1. Ag3BiSb2S6 [P-1, #2]: DFT-r2SCAN ΔE(VB1–VB2) 0.34 eV
2. BaAg2Al [R-3m, #166]: DFT-r2SCAN interband part of Im ε(ω) at a photon energy of 3 eV 3.8, interband part of Im ε(ω) at a photon energy of 5 eV 3.5